Calculated properties

one Ca atom on free-standing monolayer 1T-SnS2 with one S vacancy in the upper face, where it lands from below
functional: r²SCAN+rVV10
remark: this method missed its lab check
z − z_mid, with z_mid the mid-plane of the sheet: -3.18 Å

amorphous SiO₂ sandwiched between TaN(001) electrodes with 4.0 additional O atoms/nm², O atom (bonded to 1 Si at 1.60 Å and 1 Ta at 1.88 Å with an angle of 176°; 3.1 Å from the defect's centre; 1.8 Å into the amorphous SiO2 from the electrode's outer plane) at O on N's site (in the electrode's outer plane) in a stack
functional: PBEsol ΔSCF on r²SCAN geometries
remark: atoms' shifts narrowly missed their lab check; one small model of the interface; the shift's zero is unsure by a few tenths of an eV
O 1s XPS peak shift toward higher binding energy relative to the mean line of defect-free a-SiO₂ at 3–5.5 Å from the metal: -1.48 eV
initial-state term of ΔEB(O 1s) relative to the mean EB at 3–5.5 Å from the metal in defect-free amorphous SiO₂: -0.17 eV
O 1s core-level shift due to final-state effects, taking as reference the mean line 3 to 5.5 Å from the metal in the defect-free amorphous SiO₂ layer: -1.31 eV

Y-doped wurtzite ZnO with Y on 4.17% of cation sites and charge-compensating vacancies on 2.08% of cation sites, stress-free, one quasi-random Zn45Y2O48 cell
functional: PBEsol
remark: not checked against measurements
open-circuit LA velocity along c, vL^D: 6.23 km s⁻¹

Al diffusion in the Σ9 symmetric tilt grain boundary of fcc Rh with (221) boundary plane and [1-10] tilt axis
functional: RPBE
remark: the same calculation in r2SCAN missed its lab check
Q = E_f + Em along [1-10] (E_f = 0 if no defect must form): 1.54 eV
Q = E_f + Em along [11-4] (E_f = 0 if no defect must form): 2.04 eV
minimum activation energy over directions, referenced to bulk diffusion: -1.67 eV
activation energy in the easiest direction minus the bulk value, plus the segregation energy: -1.74 eV